Computed values

Task: estimate the ωB97M-V/C-PCM//B3LYP-D4 result for the aqueous cleavage of the Si-O bond of Si(OH)2-O in the ring Si(OH)2O(SiH2O) (a cluster model of strained SiO2) by F⁻ (3 further explicit waters, etchant at 1 mol/L, associative path) (remark: this method missed its lab check).
Answer: Gibbs energy barrier at 25 °C (largest rise from the reactants or any minimum reached first) 19.3 kJ/mol and log10 of the Eyring rate per bond in s⁻¹ (25 °C, 1 mol/L of etchant) 9.4

Task: estimate the PBE0-D3(BJ)/SMD//B3LYP-D4 result for the Si–N bond-breaking reaction between H₂PO₄⁻ and a cluster mimicking silicon nitride (Si(OH)₃-N(SiH₃)₂) under aqueous conditions (3 extra explicit H2O, [etchant] = 1 M, associative pathway) (remark: this method missed its lab check; ωB97M-V's Si-N barriers are far below those from measured etch rates).
Answer: Gibbs energy barrier at 25 °C (largest rise from the reactants or any minimum reached first) 62.1 kJ/mol and log10 of the Eyring rate per bond in s⁻¹ (25 °C, 1 mol/L of etchant) 1.9

Task: estimate the ωB97M-V/SMD//B3LYP-D4 result for the aqueous oxidation of the Si-Si bond of SiH(OH)-SiH2 in the ring SiH(OH)(SiH2)4 (a cluster model of amorphous silicon) by H2O2 (3 further explicit waters, etchant at 1 mol/L, multistep oxidation) (remark: this method missed its lab check).
Answer: Gibbs energy barrier at 25 °C (largest rise from the reactants or any minimum reached first) 87.1 kJ/mol, log10 of the Eyring rate per bond in s⁻¹ (25 °C, 1 mol/L of etchant) -2.5 and log10 of the second-order Eyring rate constant per bond in L mol⁻¹ s⁻¹ (25 °C, dilute limit) -2.5

Task: estimate the ωB97M-V/SMD//B3LYP-D4 result for the aqueous cleavage of the Si-N bond of Si(OH)-NH at a corner of the cage Si4(NH)6, whose other corners bear H (a cluster model of silicon nitride) by H3PO4 (3 further explicit waters, etchant at 1 mol/L, associative path) (remark: this method missed its lab check; ωB97M-V's Si-N barriers are far below those from measured etch rates).
Answer: Gibbs energy barrier at 25 °C (largest rise from the reactants or any minimum reached first) 10.4 kJ/mol and log10 of the Eyring rate per bond in s⁻¹ (25 °C, 1 mol/L of etchant) 11.0

Task: estimate the LC-ωPBE-D3(BJ)/SMD//B3LYP-D4 result for the reaction in which OH⁻ cleaves the B–F bond of [BF₃-F]⁻ dissolved in water (adduct-free direct pathway, 1 M etchant, 3 added explicit waters) (remark: this method missed its lab check; continuum solvation is poor at so high a charge).
Answer: Gibbs energy barrier at 25 °C (largest rise from the reactants or any minimum reached first) 204.8 kJ/mol and log10 of the Eyring rate per bond in s⁻¹ (25 °C, 1 mol/L of etchant) -23.1

Q: What does PBE0-D3(BJ)/SMD//B3LYP-D4 give for the wet-etch step in which aqueous H₃O⁺ hydrolyzes the Si-C bond of a Si(OH)₃-CH(SiH₃)₂ cluster representing SiC or SiCO (3 additional explicit water molecules, 1 M etchant, direct pathway without an adduct, not the lowest path found) (remark: this method missed its lab check; probably too high, as the hydronium must stay beside the bond)?
A: The Gibbs energy barrier at 25 °C (largest rise from the reactants or any minimum reached first) is 170.3 kJ/mol.

Q: What does ωB97M-V/SMD//B3LYP-D4 give for the NH₃-aided reaction of liquid water with Si(SiH₃)₃-Br (a cluster model of silicon after a halogen etch) that breaks the Si-Br bond (extra explicit waters: 3, etchant: 1 M, mechanism: associative, path: alternative to the lowest found) (remark: this method missed its lab check; rough, as a constrained structure stands in for a saddle)?
A: The Gibbs energy barrier at 25 °C (largest rise from the reactants or any minimum reached first) is 30.0 kJ/mol.

Q: What does LC-ωPBE-D3(BJ)/SMD//B3LYP-D4 give for the aqueous reaction between the HF₂⁻ anion and SiCl(OH)₂-Cl that breaks the Si–Cl bond (3 extra explicit H2O, [etchant] = 1 M, associative pathway) (remark: this method missed its lab check)?
A: The Gibbs energy barrier at 25 °C (largest rise from the reactants or any minimum reached first) is 40.0 kJ/mol and the log10 of the Eyring rate per bond in s⁻¹ (25 °C, 1 mol/L of etchant) is 5.8.